Simulation summary

interstitial H in non-crystalline Ga-Zn oxide of metal ratio Ga:Zn = 1:2, 156-atom sample no. 3, Fermi level at the conduction band minimum, against ½H2 by HSE06 (remark: a learned potential made the glass; the activation energy is too high, to judge by measurements) → formation plus migration energy for long-range diffusion, from the lowest-energy site, charge state +1 0.65 eV
interstitial H in a-InGaZnO₄ cooled at a rate of 270 K ps⁻¹, 168-atom sample no. 7, Fermi level at the conduction band minimum, against ½H2 by r2SCAN (remark: a learned potential made the glass; the activation energy is too high, to judge by measurements) → formation plus migration energy for long-range diffusion, from the lowest-energy site, charge state +1 0.09 eV
interstitial H in amorphous In-Ga-Zn oxide (In:Ga:Zn = 2:1:1), 171-atom sample no. 5, Fermi level at the conduction band minimum, against ½H2 by r2SCAN (remark: a learned potential made the glass; the activation energy is too high, to judge by measurements) → formation plus migration energy for long-range diffusion, from the lowest-energy site, charge state +1 -0.06 eV
interstitial H in amorphous In-Ga-Zn-O with an In:Ga:Zn atomic ratio of 3:1:2, mean over samples, Fermi level at the conduction band minimum, against ½H2 by r2SCAN (remark: a learned potential made the glass; the activation energy is too high, to judge by measurements) → formation plus migration energy for long-range diffusion, from the lowest-energy site, charge state +1 -0.23 eV
interstitial H in amorphous In-W-Zn oxide (In:W:Zn = 3:1:2), 155-atom sample no. 3, Fermi level at the conduction band minimum, against ½H2 by HSE06 (relaxed in HSE06) (remark: a learned potential made the glass; the activation energy is too high, to judge by measurements on In-Ga-Zn oxides) → formation plus migration energy for long-range diffusion, from the lowest-energy site, charge state +1 0.55 eV
interstitial H in amorphous In-Al-Zn-O with an In:Al:Zn atomic ratio of 3:1:2, 154-atom sample no. 2, Fermi level at the conduction band minimum, against ½H2 by HSE06 (remark: a learned potential made the glass; the activation energy is too high, to judge by measurements on In-Ga-Zn oxides) → formation plus migration energy for long-range diffusion, from the lowest-energy site, charge state +1 0.22 eV
interstitial H in amorphous In-Hf-Zn-O with an In:Hf:Zn atomic ratio of 3:1:2, 145-atom sample no. 2, Fermi level at the conduction band minimum, against ½H2 by HISS (remark: a learned potential made the glass; the activation energy is too high, to judge by measurements on In-Ga-Zn oxides) → formation plus migration energy for long-range diffusion, from the lowest-energy site, charge state +1 0.78 eV
interstitial H in amorphous In-Ga-Zn oxide (In:Ga:Zn = 2:1:2), 161-atom sample no. 6, Fermi level at the conduction band minimum, against ½H2 by HISS (remark: a learned potential made the glass; the activation energy is too high, to judge by measurements) → formation plus migration energy for long-range diffusion, from the lowest-energy site, charge state +1 0.61 eV